Computed values

At the vdW-DF3-opt2 level, the (10-11) surface of Ta5Ni8 (R-3m) (12.2 Å film) shows a vacuum work function of 4.8 eV.

At the v2-sregTM level, a (110)-oriented Al5 Ta1 Ti4 surface (#10) (film thickness 7.7 Å) shows a vacuum work function of 3.9 eV.

At the r²SCAN level, the (010) surface of Pd5Au4Ag2 (P-1) (9.6 Å film) shows a vacuum work function of 5.0 eV.

At the PBEsol+SOC level, a (001)-oriented Al6 Fe5 surface (#71) (film thickness 5.9 Å) shows a vacuum work function of 4.6 eV.